With DFT-PBEsol, we obtain for a neutral Se vacancy (next to 1 Cu and 1 Se) in CsCuSe4 [P212121] (48-atom cell, from the pure elements) a defect formation energy of 0.95 eV. Calculations on the Vac_Si (q = 0) defect (site 8 of 10) in GeSi13C2 [Cm, monoclinic] (32-atom supercell, elemental reference states) with PET-OMat-S (machine-learned potential) yield a defect formation energy of 1.80 eV. Calculations on the Vac_Sr (q = 0) defect in Li4SrBi2 [R-3m, rhombohedral] (49-atom supercell, elemental reference states) with PET-OMat-S (machine-learned potential) yield a defect formation energy of 2.89 eV. With DFT-PBEsol, we obtain for the Vac_Mo (q = 0) defect (12-fold site) in WMo [R3, rhombohedral] (32-atom cell, Mo-rich growth conditions) a defect formation energy of 3.69 eV. With SG4, we obtain for the Vac_Ba (q = 0) defect in BaCuAs [P6_3/mmc, hexagonal] (24-atom supercell, elemental reference states) (remark: doubtful: it includes the strain energy of another functional's geometry) a defect formation energy of 3.83 eV. Calculations on the Vac_Ni (q = 0) defect (6-fold site) in PdNi5Se8 [I-4m2, tetragonal] (28-atom supercell, elemental reference states) with rVV10 (remark: doubtful: it includes the strain energy of another functional's geometry) yield a defect formation energy of 1.31 eV. With hybrid DFT (HSE06), we obtain for the Vac_Zn (q = 0) defect (site 5 of 5) in Zn8S4Se3Te [Pmm2, orthorhombic] (32-atom supercell, elemental reference states) (remark: doubtful: it includes the strain energy of another functional's geometry) a defect formation energy of 4.55 eV. With DFT (r2SCAN), we obtain for the Vac_In (q = 0) defect in InAlSb2 [P-4m2, tetragonal] (32-atom supercell, elemental reference states) (remark: doubtful) a defect formation energy of 2.65 eV. Calculations on the O_i (q = 0) defect in AlSeO4F [P-1, triclinic] (28-atom supercell, elemental reference states) with SevenNet-0 (machine-learned potential) (remark: doubtful) yield a defect formation energy of 1.99 eV. Calculations on the Vac_O (q = 0) defect (site 3 of 3) in LiBa5Nb4O15 [R-3m, rhombohedral] (25-atom supercell, elemental reference states) with SevenNet-0 (machine-learned potential) yield a defect formation energy of 5.71 eV. Calculations on the Sb_Al (q = 0) defect (next to 4 Sb) in Al5PSb4 [I-4, tetragonal] (40-atom supercell, elemental reference states) with r2SCAN+D3(BJ)-ATM yield a defect formation energy of 2.15 eV. With r2SCAN+D3(BJ), we obtain for the Vac_B (q = 0) defect (site 1 of 3) in AlB3P4 [R3m, rhombohedral] (32-atom supercell, elemental reference states) a defect formation energy of 3.29 eV. Calculations on the N_C (q = 0) defect (site 2 of 2) in Tl2CN2 [P-1, triclinic] (30-atom supercell, elemental reference states) with DFT-PBEsol yield a defect formation energy of 1.69 eV. Calculations on a neutral S vacancy (site 1 of 7) in Mo2Re2S7Se [Pm] (24-atom cell, from the pure elements) with rVV10 yield a defect formation energy of 1.63 eV. With DFT (r2SCAN), we obtain for the C_i (q = 0) defect in Sc2NiIn [P4/mmm, tetragonal] (32-atom supercell, elemental reference states) a defect formation energy of -1.05 eV. Calculations on the Cu_i (q = 0) defect in NaSrCuF6 [P312, trigonal] (27-atom supercell, elemental reference states) with GAM (remark: doubtful: it includes the strain energy of another functional's geometry) yield a defect formation energy of -2.47 eV.